DFT results

[RPBE on rescaled r2SCAN geometries] Cu (Fm-3m), In-Pt pair (In on Cu's site and Pt on Cu's site), 108-site supercell, 3.56 Å apart, on lattice sites 3.57 Å apart, sharing 4 host neighbours (remark: the same calculation in r2SCAN missed its lab check on indium's pairs in Cu and Ag): binding energy Eb (positive values indicate an attractive interaction) = 0.034 eV